Calculated properties

rutile SnO2 [P42/mnm], In on Sn's site, charge +1, spin 1, about C2v symmetry, nucleus: Sn with 6 O at 2.01 to 2.18 Å, 2.18 Å from the atom with the most spin, mean of 2 alike by DFT-HSE06 (remark: the isotropic part lacks core polarization) -> isotropic component of the tin-119 hyperfine tensor 54.6 MHz, axial component b of the tin-119 hyperfine tensor (A∥ = A_iso + 2b) 2.79 MHz